Computed values

Task: estimate the DFT (r2SCAN) result for Sc5SiTe4 (space group I4/m).
Answer: lattice constant a 9.244 Å, length of lattice vector c 5.774 Å, crystallographic density Dx 5.137 g/cc, average nearest-neighbour interatomic distance 2.754 Å and separation of the closest pair of atoms 2.603 Å

Task: estimate the DFT (r2SCAN) result for the (110) tetragonal Sc₄Pd₅Ag surface (space group P4/mmm) (slab thickness = 9.3 Å).
Answer: E_vac − EF 3.84 eV

Q: What does hybrid DFT (HSE06) give for the (101) tetragonal Y₂Sc₄Sn₃O₂ surface (space group I4/mmm) (slab thickness = 8.5 Å) (remark: doubtful: the gap is so narrow that the bands may be crossed or inverted)?
A: The theoretical minimum vertical band gap is 0.107 eV.

Q: What does DFT-PBEsol give for the (001) monoclinic In₅Sn₂Bi₄ surface (space group P2/m) (slab thickness = 11.0 Å) (remark: doubtful)?
A: The electronic density of states near the Fermi level (within about 0.2 eV) is 0.478 states/eV per atom.

Task: estimate the DFT (LDA) result for a (001) slab of TiPt₄ (~14 Å thick, indexed on the ordered crystal's axes, outermost Pt replaced by Ir).
Answer: electronic density of states near the Fermi level (within about 0.2 eV) 0.849 states/eV per atom

Q: What does HISS give for a neutral Hg interstitial in CsRbHgSn (space group Amm2) (32-atom cell)?
A: The theoretical largest energy gap near the Fermi level is 0.681 eV and the theoretical E_gap (HOMO-LUMO) is 0.681 eV.

Task: estimate the hybrid DFT (HSE06) result for the (100) surface of PbB2Se4 (space group I422) (14.8 Å film).
Answer: theoretical minimum vertical band gap 2.480 eV

Q: What does DFT (r2SCAN) give for PtAg5 (space group P4/mmm)?
A: The electronic density of states near the Fermi level (within about 0.2 eV) is 0.311 states/eV per atom.

Q: What does DFT (r2SCAN) give for monoclinic CoNi₅ (space group P2/m)?
A: The theoretical VBM–CBM gap is 0.00 eV.

Q: What does hybrid DFT (HSE06) give for a neutral Ti vacancy (site 1 of 2) in TiMoC (space group R3m) (24-atom cell)?
A: The electronic density of states near the Fermi level (within about 0.4 eV) is 0.507 states/eV per atom.

Q: What does DFT-PBEsol give for trigonal YZnFeO₆ (space group P312)?
A: The atomic volume is 11.4 Å^3/atom.

Task: estimate the DFT (r2SCAN) result for the (101̄1) rhombohedral Ti₇Sn₄ surface (space group R3̄m) (slab thickness = 9.5 Å).
Answer: E_vac − EF 3.79 eV

Q: What does HSE12s give for the (101̄0) rhombohedral TiNbMo₄Ru₂ surface (space group R3̄m) (slab thickness = 5.1 Å)?
A: The electronic density of states near the Fermi level (within about 0.2 eV) is 0.940 states/eV per atom.

Task: estimate the DFT (r2SCAN) result for the (100) tetragonal Cs₂CaCl₂I₂ surface (space group I4/mmm) (slab thickness = 10.8 Å).
Answer: surface energy per unit area 0.20 J/m^2

Q: What does DFT (r2SCAN) give for the (110) surface of TiMnRh2 (space group P4/mmm) (4.3 Å film) (remark: doubtful)?
A: The electronic density of states near the Fermi level (within about 0.2 eV) is 0.678 states/eV per atom and the near-EF spin polarization is 3.50 %.

Q: What does DFT (r2SCAN) give for rhombohedral Cs₅CuAs₂ (space group R3̄m)?
A: The atomic volume is 39.1 Å^3/atom.

Q: What does hybrid DFT (HSE06) give for Pd-site As in pyrite-type PdN₂ (substituted fraction x = 1/16) (remark: doubtful: it includes the strain energy of another functional's geometry)?
A: The substitutional energy is 2.67 eV.

Q: What does hybrid DFT (HSE06) give for the (112̄0) rhombohedral CsAcTe₂ surface (space group R3̄m) (slab thickness = 7.2 Å)?
A: The average nearest-neighbour interatomic distance is 3.382 Å, the slab thickness d between the centres of the outermost atoms is 5.413 Å and the separation of the closest pair of atoms is 3.173 Å.

Task: estimate the DFT (r2SCAN) result for orthorhombic VMo₅ (space group Cmmm).
Answer: atomic volume 15.3 Å^3/atom

Task: estimate the PET-MAD-S 1.6+D3(BJ) (machine-learned potential) result for the (100) triclinic HgTl₄S₂ surface (space group P1̄) (slab thickness = 15.5 Å).
Answer: surface energy per unit area 0.30 J/m^2

Task: estimate the DFT-PBEsol result for vanadium-site W (site 2 of 2) in hexagonal V₄InC₂Sb (space group P6̄m2) (substituted fraction x = 1/16).
Answer: electronic density of states near the Fermi level (within about 0.4 eV) 0.779 states/eV per atom

Task: estimate the WC result for the (112̄0) trigonal SrLaZn₂Si₂ surface (space group P3̄m1) (slab thickness = 10.5 Å).
Answer: surface energy per unit area 1.40 J/m^2

Q: What does HISS+SOC give for monoclinic AuTlBr₄ (space group C2/m)?
A: The theoretical VBM–CBM gap is 1.86 eV.

Task: estimate the DFT-PBEsol result for neutral Al on the As site (site 4 of 4) in trigonal ordered Ga₀.₂₅Al₀.₇₅As (space group P3m1) (32-atom cell, μi = μi(pure element)) (remark: doubtful).
Answer: E_form 3.29 eV